Calculated properties

Calculations on Sc on the Ge site (Sc(Ge)) in α-quartz GeO2 with r2SCAN yield a Bader charge of the Sc atom (defect charge +3) of 2.12 e and a Bader charge of the Sc atom (defect charge -1) of 2.09 e.

Calculations on a top Sc atom (originally bonded to 6 F) carrying 2 py (py = pyridine) on ScF3(100) at its sixfold site (1.62 nm² cell) with r2SCAN+rVV10 (remark: a state may be metastable) yield a Bader charge of the Sc atom of 2.25 e, a total Bader charge of the ligands of 0.23 e, an outward displacement of the Sc atom of -0.11 Å, a length of the Sc atom's shortest bond to the surface of 1.97 Å and a number of the Sc atom's remaining bonds to the surface of 5.

With r2SCAN+rVV10, we obtain for a neutral Sc atom on Ga's site in clean (11-20) face of GaN (1.14 nm² cell) a Bader charge of the Sc atom (in the top atomic layer) of 1.88 e, a Bader charge of the Sc atom (in the second atomic layer) of 1.90 e, a Bader charge of the Sc atom (in the third atomic layer) of 1.90 e, a Bader charge of the Sc atom (in the fourth atomic layer) of 1.90 e and a Bader charge of the Sc atom (in the fifth atomic layer) of 1.90 e.